Computed values

crystal & symmetry & case & method & remark & result \\
\hline
trigonal Cs$_3$Cl$_2$Br & P-3m1, No. 164 & - & PBEsol+D3(BJ) & - & average volume per atom 41 Å3/atom \\
tetragonal CuGaAl(100) & P4/nmm, No. 129 & 10.2 Å film & GGA-PBEsol & doubtful & electron work function 4.5 eV \\
monoclinic K$_4$NiPdTe$_4$ & C2/m, No. 12 & - & HSE & doubtful: it includes the strain energy of another functional's geometry & enthalpy of formation -0.9 eV per atom \\
orthorhombic BiAsSe(110) & Pnma, No. 62 & 7.0 Å film & HSE & doubtful: it includes the strain energy of another functional's geometry & surface energy 0.3 J/m^2 \\
monoclinic ordered Sc$_2$Te$_{0.5}$Se$_{0.5}$ & P2$_1$/m, No. 11 & $\mathrm{Bi_{Sc}}$ defect (11-fold site), 1 in 16 & HSEsol & - & near-Fermi-level density of states (DOS, window half-width ≈ 0.4 eV) 0.631 states/eV per atom \\
tetragonal MoAl(100) & P4/nmm, No. 129 & 9.6 Å film & r2SCAN+SOC & - & surface energy 2.7 J/m^2 \\
orthorhombic Zn$_2$CdHgAs$_8$ & C222, No. 21 & - & WC & doubtful: it includes the strain energy of another functional's geometry & excess enthalpy over a mechanical mixture of F222 ZnCdAs$_4$ and F222 ZnHgAs$_4$ 0.717 meV/atom \\
ScHfNi & - & (001) surface slab, about 8 Å thick (on the ordered crystal's own axes) & HSE & doubtful: the average over energy may be far from the value at the Fermi level itself, and can even change the other way & near-Fermi-level density of states (DOS, window half-width ≈ 0.2 eV) 0.580 states/eV per atom \\